ωB97M-V//ωB97X-D3(BJ) run on the gas-phase dissociation InOI⁻ → InO⁻ + I (remark: not checked against measurements) finished: dissociation energy at 0 K = 2.04 eV
DD-PBE0 on HSE06 geometries run on monoclinic HfO2 [P21/c], Ta on Hf's site, charge 0, spin 1/2, about C1 symmetry, nucleus: Hf with 7 O at 2.05 to 2.25 Å, 3.44 Å from the atom with the most spin finished: local spin population from Voronoi analysis = 0.009 electrons
HSE06 hybrid DFT run on sapphire (Al2O3), V_{O}-mediated N_{O} diffusion, path: the lowest for long-range travel, charge +1 (remark: a rival form or path lies close; not checked against measurements) finished: ΔV_m (> 0 if the migration barrier rises under compression) = 6.0 Å^3, ∂E_m/∂ε_biax in the (001) plane, tensile strain positive = -261 meV/%, minimum strain derivative of the migration barrier over orientations, uniaxial stress along [100] (tensile strain positive) = -116 meV/%, maximum strain derivative of the migration barrier over orientations, uniaxial stress along [100] (tensile strain positive) = -48 meV/%
rev-vdW-DF2//r2SCAN+rVV10 run on clean tungsten (110) surface, reaction MoCp2H2 → MoH(C5H5)2* + H* (MoCp2H2 = bis(cyclopentadienyl)dihydridomolybdenum) at a full inhibitor layer of (dimethylamino)trimethylsilane (bound by SiMe3(NMe2) → SiC5H14N* + ½ H2; 2.0 per nm²), less one molecule per cell,, 1.48 nm² surface unit cell (remark: not checked against measurements; from a constrained structure, not a true saddle) finished: transition-state level, with the zero of energy at the separated reactants = -3.64 eV, activation energy from the adsorbed state = 0.24 eV, ΔE_TS = E_TS(with inhibitor) − E_TS(without inhibitor), best site on each surface = 0.84 eV